DFT results

crystal, symmetry, system, theory, result
Ti₄CN₃, Cmmm, -1% biaxial strain in the (001) plane, GFN1-xTB (tight binding), E_strain 2.191 meV/atom; avg. in-plane stress (+ = tension) -4.292 GPa
MgCu₂ZnO₄, Pm, -, vdW-DF, electronic density of states near the Fermi level (within about 0.2 eV) 0.770 states/eV per atom; near-EF spin polarization -6.99 %; highest spin magnetic moment among all atomic sites 0.066 Bohr magnetons
manganese chloride, C2/m, +0.75% shear strain between [100] and [010], rev-vdW-DF2, highest spin magnetic moment among all atomic sites 4.401 Bohr magnetons; E_strain 0.075 meV/atom; stress in shear 0.143 GPa
LaYPt4Ga4, P4mm, at 8 GPa, DFT (PBEsol), volumetric strain -4.973 %